r2SCAN+rVV10 run on Rb5Te3 (space group I4/m) finished: energy spacing of the two uppermost valence bands = 0.00 eV
r²SCAN run on triclinic dibasic calcium phosphate (space group P1) finished: energy spacing of the two uppermost valence bands = 0.09 eV